DFT results

CaMg (space group Pm3̄m), at the lattice parameters of CaZn
functional: hybrid DFT (HSE06)
theoretical Eg: 0.0 eV